{"compound": "L12 MnNi3", "space_group": "Pm-3m, No. 221", "system": "-1.6% biaxial strain in the (001) plane", "method": "HSE06", "magnetization M [μ_B/atom]": 1.5, "observed": "unstrained MnNi3 (Cu3Au(L1_2) type, ordered, Pm-3m): saturation moment per atom = 1.1 μB (extrapolated to 0 K, highest reported value)"}
{"compound": "BeZn2Se2Te", "space_group": "P3m1, No. 156", "method": "PBEsol", "remark": "without LO-TO splitting", "highest optical phonon frequency at Γ [cm⁻¹]": 522}
{"compound": "Ni2AuCu", "space_group": "P4/mmm, No. 123", "method": "r2SCAN", "length of lattice vector a [angstrom]": 3.683, "unit-cell parameter c [angstrom]": 3.686, "crystallographic density Dx [g/cm3]": 12.55, "mean NN distance [angstrom]": 2.604}
{"compound": "B1 CdO", "system": "-1.6% biaxial strain in the (001) plane", "method": "WC", "D(E) averaged from about 0.2 eV below to about 0.2 eV above EF [states/eV per atom]": 0.152, "average Fermi velocity [10⁵ m/s]": 2.380}
{"compound": "Ba3In4O9", "space_group": "R-3, No. 148", "system": "on the lattice of Ba3Sc4O9", "method": "DD-r2SCANH", "calculated bandgap energy [eV]": 4.5}
{"compound": "SrZn2O3", "space_group": "Immm, No. 71", "method": "r2SCAN+D4", "calculated direct band gap [eV]": 2.565}
{"compound": "BaSrPt2Ni2", "space_group": "Imm2, No. 44", "method": "MACE-MPA-0 (machine-learned potential)", "V/N [Å^3/atom]": 20}
{"compound": "BClBrI", "space_group": "P21/m", "system": "at 2 GPa", "method": "HSE06+D3", "calculated bandgap energy [eV]": 4.1}